According to r2SCAN+rVV10, the clean (10-10) surface of GaN following HF adsorption to a coverage of 6.1 molecules/nm² (0.99 nm² cell) has an average Bader charge on added F atoms coordinated to 1 Ga of -0.75 e and a mean F-Ga bond length for added F bonded to 1 Ga of 1.768 Å.
According to r2SCAN+rVV10, the surface obtained from fluorinated wurtzite ZnO(0001) (bridging F density 5.6 nm⁻²) by substituting 2 F per O at a density of 5.5 O nm⁻² (1.08 nm² cell) (remark: the polar slab has an unscreened field) has a mean atoms-in-molecules (AIM) charge on added F attached to 4 Zn and sitting more than 0.6 Å below the highest of them of -0.79 e and an average d(F–Zn) (added F bound to 4 Zn, one or more of which sit over 0.6 Å above it) of 2.194 Å.
At the r2SCAN+rVV10 level, a rearranged form of amorphous Al2O3 with F, after adsorbing 0.9 HF per nm² (1.11 nm² cell) (remark: a rebuilt layer, which a real surface needn't reach; one patch of a glass that a learned potential made) shows an average Bader charge on added H atoms coordinated to 1 O of 0.66 e and a mean H-O bond length for added H bonded to 1 O of 0.981 Å.
At the r2SCAN+rVV10 level, rutile TiO<sub>2</sub> with 3.5 substitutions per nm² (2 Br for one O) on its originally clean (110) facet (1.15 nm² cell) (remark: sensitive to the slab's thickness) shows an average Bader charge on added Br atoms coordinated to 2 Ti of -0.49 e and a mean Br-Ti bond length for added Br bonded to 2 Ti of 2.562 Å.
At the r2SCAN+rVV10 level, TiN(111), with a full layer of O in the places of the next N, after adsorbing 3.2 Cl per nm² (0.93 nm² cell) (remark: a rebuilt layer, which a real surface needn't reach) shows an average Bader charge on added Cl atoms coordinated to 1 Ti of -0.54 e and a mean Cl-Ti bond length for added Cl bonded to 1 Ti of 2.190 Å.
At the r2SCAN+rVV10 level, F-substituted β-Ga<sub>2</sub>O<sub>3</sub>(010) (rearranged, initially clean, 10.2 O replaced per nm², 2 F per replaced O) (1.37 nm² cell) (remark: a rebuilt layer, which a real surface needn't reach) shows an average Bader charge on added F atoms coordinated to 2 Ga of -0.74 e and a mean F-Ga bond length for added F bonded to 2 Ga of 1.915 Å.
At the r2SCAN+rVV10 level, hydroxylated monoclinic HfO<sub>2</sub>(-111) with terminal and bridging OH coverages of 2.3 and 2.3 per nm², in which 1.5 OH per nm² have been replaced by Cl (1.31 nm² cell) shows an average Bader charge on added Cl atoms coordinated to 1 Hf of -0.74 e and a mean Cl-Hf bond length for added Cl bonded to 1 Hf of 2.580 Å.
At the r2SCAN+rVV10 level, AlN(10-10), with one NH2 on each top Al and one H on each top N, after adsorbing 4.3 HF per nm² (0.93 nm² cell) shows an average Bader charge on added F atoms coordinated to 1 Al of -0.90 e and a mean F-Al bond length for added F bonded to 1 Al of 1.711 Å.